First-principles data

| Formula | Symmetry | Functional | Total magnetic moment per atom [Bohr magnetons per atom] |
|---|---|---|---|
| Pd$_{2}$AcGe$_{2}$ | C2/c, #15 | DFT (r2SCAN) | 0.00 |